Simulation summary

* monoclinic Sb3Te2S2 (space group C2/m): r²SCAN+rVV10 colour CIELAB (L*) 79, colour CIELAB (a*) 5, colour CIELAB (b*) -4, colour CIELAB (C*) 7
* orthorhombic Y3MgRhIr2Sn2 (space group Amm2): DFT (r2SCAN) colour CIELAB (L*) 75, colour CIELAB (a*) -1, colour CIELAB (b*) -3, colour CIELAB (C*) 3
* GdZrAu2Ga2 (space group P-6m2): DFT (r2SCAN) colour CIELAB (L*) 77, colour CIELAB (a*) 0.00, colour CIELAB (b*) 2, colour CIELAB (C*) 2
* tetragonal MgAu2Zn2 (space group I4/mmm): DFT (r2SCAN) colour CIELAB (L*) 90, colour CIELAB (a*) 2, colour CIELAB (b*) 5, colour CIELAB (C*) 5
* Au5Sn (space group Cmmm): DFT (r2SCAN) colour CIELAB (L*) 88, colour CIELAB (a*) -1, colour CIELAB (b*) 10, colour CIELAB (C*) 10
* hexagonal CaMn6P4 (space group P-6m2): DFT (r2SCAN) colour CIELAB (L*) 73, colour CIELAB (a*) -1, colour CIELAB (b*) 4, colour CIELAB (C*) 4
* tetragonal Sr3Sn4Bi (space group I4/mcm): DFT (r2SCAN) colour CIELAB (L*) 78, colour CIELAB (a*) 2, colour CIELAB (b*) 3, colour CIELAB (C*) 4
* SrMgCuSi2 (space group I-4m2): DFT (r2SCAN) colour CIELAB (L*) 71, colour CIELAB (a*) 1, colour CIELAB (b*) -2, colour CIELAB (C*) 3
* rhombohedral Ca2Rh3Ge (space group R-3m): DFT (r2SCAN) colour CIELAB (L*) 82, colour CIELAB (a*) -1, colour CIELAB (b*) 3, colour CIELAB (C*) 4
* CuIn4SbS8 (space group R3m): DFT (r2SCAN) colour CIELAB (L*) 63, colour CIELAB (a*) -2, colour CIELAB (b*) 2, colour CIELAB (C*) 3
* monoclinic Ca3Pt3Ge (space group C2/m): DFT (r2SCAN) colour CIELAB (L*) 75, colour CIELAB (a*) 1, colour CIELAB (b*) 5, colour CIELAB (C*) 5
* CaY2In9 (space group P4/mmm): DFT (r2SCAN) colour CIELAB (L*) 90, colour CIELAB (a*) -1, colour CIELAB (b*) 3, colour CIELAB (C*) 3
* tetragonal SrAg2Ga2 (space group I4/mmm): DFT (r2SCAN) colour CIELAB (L*) 91, colour CIELAB (a*) -2, colour CIELAB (b*) 5, colour CIELAB (C*) 6
* tetragonal dimolybdenum boride: DFT (r2SCAN) colour CIELAB (L*) 80, colour CIELAB (a*) -2, colour CIELAB (b*) 2, colour CIELAB (C*) 3
* rhombohedral La2AuZn16 (space group R3m): DFT (r2SCAN) colour CIELAB (L*) 85, colour CIELAB (a*) -1, colour CIELAB (b*) -1, colour CIELAB (C*) 1
* orthorhombic HfTaNb6 (space group Amm2): DFT (r2SCAN) colour CIELAB (L*) 77, colour CIELAB (a*) 6, colour CIELAB (b*) 0.00, colour CIELAB (C*) 6
* tetragonal SrLa3Zn4 (space group P4/mmm): DFT (r2SCAN) colour CIELAB (L*) 83, colour CIELAB (a*) -6, colour CIELAB (b*) 0.00, colour CIELAB (C*) 6
* orthorhombic Ni2PdB (space group Cmcm): DFT (r2SCAN) colour CIELAB (L*) 82, colour CIELAB (a*) -1, colour CIELAB (b*) 9, colour CIELAB (C*) 9
* cubic Na6AgCl8 (space group Fm-3m): DFT (r2SCAN) colour CIELAB (L*) 31, colour CIELAB (a*) 15, colour CIELAB (b*) 4, colour CIELAB (C*) 16
* tetragonal RuAl8 (space group I4/mmm): DFT (r2SCAN) colour CIELAB (L*) 86, colour CIELAB (a*) 1, colour CIELAB (b*) 2, colour CIELAB (C*) 3
* tetragonal MnSnO4 (space group I-4m2): r²SCAN+U colour CIELAB (L*) 47, colour CIELAB (a*) 10, colour CIELAB (b*) -10, colour CIELAB (C*) 14
* LaPd3Ge (space group Cmcm): DFT (r2SCAN) colour CIELAB (L*) 74, colour CIELAB (a*) 5, colour CIELAB (b*) -2, colour CIELAB (C*) 5
* orthorhombic SrAgGa2Sn (space group Imm2): DFT (r2SCAN) colour CIELAB (L*) 82, colour CIELAB (a*) -3, colour CIELAB (b*) 3, colour CIELAB (C*) 4
* monoclinic Ag5Au4Sn (space group C2/m): DFT (r2SCAN) colour CIELAB (L*) 89, colour CIELAB (a*) 0.00, colour CIELAB (b*) 10, colour CIELAB (C*) 10
* hexagonal Ta2CuGa3 (space group P6_3/mmc): DFT (r2SCAN) colour CIELAB (L*) 77, colour CIELAB (a*) -2, colour CIELAB (b*) 2, colour CIELAB (C*) 3
* cubic Mn3Sn (space group Fm-3m): DFT (r2SCAN) colour CIELAB (L*) 72, colour CIELAB (a*) -1, colour CIELAB (b*) 2, colour CIELAB (C*) 2
* Ca2RhIrGe2 (space group Ibam): DFT (r2SCAN) colour CIELAB (L*) 74, colour CIELAB (a*) -4, colour CIELAB (b*) 10, colour CIELAB (C*) 11
* Sr2Zn2Si (space group C2/m): DFT (r2SCAN) colour CIELAB (L*) 74, colour CIELAB (a*) 0.00, colour CIELAB (b*) 7, colour CIELAB (C*) 7
* orthorhombic LaYNiRh (space group Amm2): DFT (r2SCAN) colour CIELAB (L*) 80, colour CIELAB (a*) -1, colour CIELAB (b*) 2, colour CIELAB (C*) 2
* Ti4Mn3Ir (space group Pmmm): DFT (r2SCAN) colour CIELAB (L*) 77, colour CIELAB (a*) 2, colour CIELAB (b*) 0.00, colour CIELAB (C*) 2
* orthorhombic Y2IrCuGa4 (space group Amm2): DFT (r2SCAN) colour CIELAB (L*) 77, colour CIELAB (a*) -1, colour CIELAB (b*) 6, colour CIELAB (C*) 6
* trigonal Hf2AuZn6 (space group P-3m1): DFT (r2SCAN) colour CIELAB (L*) 79, colour CIELAB (a*) 1, colour CIELAB (b*) 6, colour CIELAB (C*) 6